Calculated properties

At the r2SCAN level, GeSiTi2 (Pmmm) (remark: doubtful: it includes the strain energy of another functional's geometry) shows a ΔHf of -0.49 eV per atom.